Computed values

compound, system, method, remark, result
silicon vacancy near the interface between SiO₂ and Si₀.₇₅Ge₀.₂₅(110) strained to the Si lattice, "2.9 Å into the Si0.75Ge0.25 from interface 1, at a site bonded to 2 Ge + 2 Si, Fermi level at the VBM of Si0.75Ge0.25, against Si", HISS, one site in one model; not checked against measurements, defect formation energy in charge state -2 5.35 eV
Ru(cyclo[CCHCHCHCH])Cp adsorbed on Al/Ru-terminated RuAl(110), -, rev-vdW-DF2, "this method missed its lab check; an adsorbate's ring lies on the surface, and has nearly left its metal", "energy of formation from Ru(s), CH₄(g) and H₂(g) 9.74 eV"
a Si vacancy near the interface of nitrided SiO2 on the polar faces of 4H-SiC, "0.6 Å into the 4H-SiC from interface 1, the Si face, (0001), of 4H-SiC against nitrided SiO2, at a site bonded to 3 C + 1 N, Fermi level at the VBM of 4H-SiC, against Si", HSE06 hybrid DFT, one site in one model; a broken-symmetry spin state; not checked against measurements, defect formation energy in charge state -1 9.85 eV
atomic H on CH₂CHCH₂-precovered Ru(0001) (2.9 CH₂CHCH₂/nm²), 1.02 nm² cell, optB88-vdW//rev-vdW-DF2, the same calculation in rev-vdW-DF2 missed its lab check on clean surfaces, formation energy relative to H₂(g) -0.50 eV; change in adsorption energy relative to the clean surface (positive = weaker binding) 0.05 eV
vacant O site near the junction of SiO₂ with the (111) surface of Si, "2.4 Å into the amorphous SiO2 from interface 1, at a site bonded to 2 Si, Fermi level at the VBM of Si, against O2 molecules", HSE06 hybrid DFT, one site in one model; the carrier is trapped on other atoms nearby; its rebonding leaves an atom further out short of a bond; not checked against measurements, defect formation energy in charge state +1 6.06 eV
interstitial H near the interface of amorphous Y2O3 on amorphous SiO2, "5.6 Å into the amorphous Y2O3 from interface 2, bonded to 1 O + 1 Y at charge +1, bonded to 4 Y at charge -2, Fermi level at the VBM of amorphous Y2O3, against H2 molecules", r2SCAN meta-GGA, one site in one model; not checked against measurements, defect formation energy in charge state +1 -1.98 eV
SiHI₂ adsorbate on Si-terminated CoSi₂(111) bearing 9.0 Cl atoms nm⁻², 1.12 nm² cell, optB88-vdW//rev-vdW-DF2, the same calculation in rev-vdW-DF2 missed its lab check on clean surfaces; may include a further rebuilding of the surface, "E_form (ref. HI(g), SiH₄(g), H₂(g)) -0.28 eV"
Hf(cyclo[CCHCHCHCH])Cp adsorbed on Hf/N-terminated HfN(100), -, RPBE//rev-vdW-DF2, the same calculation in rev-vdW-DF2 missed its lab check, "energy of formation from Hf(s), CH₄(g) and H₂(g) 11.73 eV"
SiFCH₃ adsorbate on Pt(111), -, RPBE//rev-vdW-DF2, the same calculation in rev-vdW-DF2 missed its lab check, "E_form using CH₄, SiH₄, HF and H₂ gases as references -2.24 eV"
zinc on the aluminum site near the interface of a-Al₂O₃ on a-In₃GaZn₂O₈, "1.3 Å into the amorphous Al2O3 from interface 1, at a site bonded to 4 O, Fermi level at the VBM of amorphous In3GaZn2O8, against hcp Zn and fcc Al", HSE06 hybrid DFT, one site in one model; a hybrid's energy for a metal is a doubtful reference; not checked against measurements, defect formation energy in charge state 0 5.93 eV; defect formation energy in charge state -1 6.84 eV
SiH2CH3 adsorbed on Si-terminated MnP-type RhSi(011) (axes b < a < c) precovered with 4.4 CH2CHCH2 per nm², 1.58 nm² cell, rev-vdW-DF2, this method missed its lab check on clean surfaces, "E_form (ref. CH₄(g), SiH₄(g), H₂(g)) -0.11 eV; change in adsorption energy relative to the clean surface (positive = weaker binding) 0.91 eV"
H_i in the interface region of HfO₂ on In-terminated InAs(001), "7.1 Å into the InAs from interface 2, the lower cation-terminated (001) face of InAs against HfO2, bonded to 1 As at charge +1, bonded to 1 In at charge -1, Fermi level at the VBM of InAs, against H2 molecules", r2SCAN meta-GGA, one site in one model; not checked against measurements, defect formation energy in charge state 0 1.71 eV
"O_i defect in amorphous In-Ga oxide, cation ratio In:Ga = 1:1", "at a site where it rests at charge 0 as a peroxide ion, with O bonded to In at 2.26 Å, In at 2.31 Å, In at 2.41 Å, and O bonded to In at 2.16 Å, In at 2.30 Å, Fermi level at the conduction band minimum, against ½O2", HISS, "a learned potential made the glass; not checked against measurements, and a related check on crystals missed; one site in one model", formation energy in charge state 0 0.97 eV; formation energy in charge state -2 -1.97 eV
CFC(O)O adsorbate on Ir(100), -, optB88-vdW//rev-vdW-DF2, the same calculation in rev-vdW-DF2 missed its lab check, "E_form using H₂O, CH₄, HF and H₂ gases as references 2.92 eV"
AlH(CH₃)* on Al–Ni-terminated NiAl(110) with 2.4 preadsorbed Cp groups per nm², 1.64 nm² cell, RPBE//rev-vdW-DF2, the same calculation in rev-vdW-DF2 missed its lab check on clean surfaces; the search may have missed a lower arrangement of the layer, E_f relative to Al(s) and CH₄(g) 0.14 eV
atomic H adsorbed on Al-terminated θ-CuAl2(001) precovered with 10.9 H per nm², 1.83 nm² cell, RPBE//rev-vdW-DF2, the same calculation in rev-vdW-DF2 missed its lab check on clean surfaces, formation energy relative to H₂(g) 0.27 eV
interstitial H near the interface of Si3N4 on Si(111), "0.6 Å into the amorphous Si3N4 from interface 1, bonded to 1 N at charge +1, bonded to 1 Si at charge -1, Fermi level at the VBM of Si, against H2 molecules", HSE06 hybrid DFT, one site in one model; its rebonding leaves an atom further out short of a bond; not checked against measurements, defect formation energy in charge state 0 1.60 eV
interstitial O near the interface of SiO₂ on the polar faces of Al₀.₂₅Ga₀.₇₅N, "0.5 Å into the amorphous SiO2 from interface 2, the N face, (000-1), of Al0.25Ga0.75N against SiO2, bonded to 1 Ga + 1 Si at charge +2, bonded to 1 Ga + 1 Si at charge -2, Fermi level at the VBM of Al0.25Ga0.75N, against O2 molecules", HSE06 hybrid DFT, one site in one model; its depth differs with its charge; not checked against measurements, defect formation energy in charge state -1 3.64 eV
"SiFN(CH₃)₂ adsorbate on Mo₅Si₃(110), Si-terminated", -, RPBE//rev-vdW-DF2, the same calculation in rev-vdW-DF2 missed its lab check, "formation energy, gas references CH₄, NH₃, SiH₄, HF and H₂ 0.54 eV"
interstitial C near the interface of Al2O3 on 4H-SiC(0001), "1.1 Å into the amorphous Al2O3 from interface 1, the Si face, (0001), of 4H-SiC against Al2O3, bonded to 1 Al + 2 O at charge +2, bonded to 3 Al + 1 O at charge -2, Fermi level at the VBM of 4H-SiC, against graphite", HSE06 hybrid DFT, one site in one model; includes a wider rearrangement of the stack; the defect moves or rebonds away from this site; not converged with the cell's size; its depth differs with its charge; not checked against measurements, defect formation energy in charge state -2 8.62 eV
cyclo[CCHCHCHCCHCHCH] adsorbed on Rh(100), -, RPBE//rev-vdW-DF2, the same calculation in rev-vdW-DF2 missed its lab check, energy of formation from CH₄(g) and H₂(g) 10.39 eV
SiH₂Cl adsorbate on Si-terminated Mo₃Si(110) bearing 8.9 Cl atoms nm⁻², 1.35 nm² cell, rev-vdW-DF2, this method missed its lab check on clean surfaces, "E_form (ref. SiH₄(g), HCl(g), H₂(g)) -0.07 eV; change in adsorption energy relative to the clean surface (positive = weaker binding) 1.91 eV"
vacant In site near the boundary between Al₂O₃ and In₀.₅Ga₀.₅As(110), "7.0 Å into the In0.5Ga0.5As from interface 2, the lower (110) face of In0.5Ga0.5As against Al2O3, at a site bonded to 4 As, Fermi level at the VBM of In0.5Ga0.5As, against tetragonal In", r2SCAN meta-GGA, one site in one model; not checked against measurements, defect formation energy in charge state 0 3.63 eV; defect formation energy in charge state -1 3.67 eV; defect formation energy in charge state -2 3.79 eV; defect formation energy in charge state -3 4.19 eV
RhCl₂ on Al/Rh-terminated RhAl(110) with 7.9 preadsorbed CH per nm², 1.01 nm² cell, optB88-vdW//rev-vdW-DF2, the same calculation in rev-vdW-DF2 missed its lab check on clean surfaces; the surface itself rearranges; the search may have missed a lower arrangement of the layer, "energy of formation from Rh(s), HCl(g) and H₂(g) -3.08 eV; change in adsorption energy relative to the clean surface (positive = weaker binding) -1.30 eV"
"SiHI₂(ads) on (Ni,Si)-terminated NiSi(111) with Cl preadsorbed at 6.9 nm⁻²", 1.16 nm² cell, rev-vdW-DF2, this method missed its lab check on clean surfaces, "E_form (ref. HI(g), SiH₄(g), H₂(g)) -1.56 eV"
an interstitial O2 molecule in amorphous Ga-Zn oxide (Ga:Zn = 2:1), "at a site beside a void where it rests at charge 0 as a triplet O2 molecule, with O bonded to no metal, and O bonded to no metal, Fermi level at the conduction band minimum, against O2 gas", HSE06 hybrid DFT, "a learned potential made the glass; not checked against measurements, and a related check on crystals missed; without dispersion; one site in one model", formation energy in charge state 0 0.81 eV; formation energy in charge state -1 -0.07 eV; formation energy in charge state -2 -1.29 eV
CCC adsorbed on Al-terminated D023-ZrAl₃(110), -, RPBE//rev-vdW-DF2, the same calculation in rev-vdW-DF2 missed its lab check, energy of formation from CH₄(g) and H₂(g) 5.12 eV
Cl_i in low-density a-InGaZnO₄ (ρ = 5.53 g/cm³), "at a site where it rests at charge -1 as a chloride ion, with Cl bonded to Zn at 2.23 Å, Zn at 2.44 Å, Fermi level at the conduction band minimum, against ½Cl2", DD-PBE0, a learned potential made the glass; not checked against measurements; one site in one model, formation energy in charge state -1 -1.93 eV
"AlH(N(CH₃)₃) on Ni₂Al₃(101̄1), Al termination", -, rev-vdW-DF2, this method missed its lab check, "E_form using solid Al and CH₄, NH₃ and H₂ gases as references 1.38 eV"
atomic H adsorbed on Si-terminated PtSi(011) (axes b < a < c) precovered with 3.8 CH₃ per nm², 1.58 nm² cell, rev-vdW-DF2, this method missed its lab check on clean surfaces, formation energy relative to H₂(g) -0.63 eV; change in adsorption energy relative to the clean surface (positive = weaker binding) 0.01 eV
Zn on Hf's site near the interface of amorphous HfO2 on amorphous In3GaZn2O8, "2.5 Å into the amorphous HfO2 from interface 2, at a site bonded to 7 O, Fermi level at the VBM of amorphous In3GaZn2O8, against hcp Zn and hcp Hf", HSE06 hybrid DFT, one site in one model; a hybrid's energy for a metal is a doubtful reference; not checked against measurements, defect formation energy in charge state -1 11.47 eV; defect formation energy in charge state -2 12.50 eV
"Cl_i defect in amorphous In-Zn oxide, cation ratio In:Zn = 5:1", "at a site where it rests at charge -1 as a chloride ion, with Cl bonded to In at 2.65 Å, In at 2.74 Å, In at 2.82 Å, In at 2.93 Å, Fermi level at the conduction band minimum, against ½Cl2", HSE06 (relaxed in HSE06), a learned potential made the glass; not checked against measurements; one site in one model; includes a lasting rearrangement of the glass, formation energy in charge state -1 0.13 eV